ZrSiO4 in I41/amd, Pd_i diffusion, path: the lowest for long-range travel along one line, charge 0
functional: DFT-r2SCAN
remark: a rival form or path lies close; it may have changed its form; not checked against measurements
migration energy at +2% biaxial strain in the (001) plane: 0.060 eV

A-La2O3, Ca_i diffusion, path: the lowest for long-range travel within one plane, charge +2
functional: DFT-r2SCAN
remark: it may have changed its form; not checked against measurements
migration energy at +2% biaxial strain in the (001) plane: 2.139 eV